NbP (niobium phosphide) [#109], (110) surface, 8.2 Å film by GGA-PBEsol → surface energy σ 2.5 J/m^2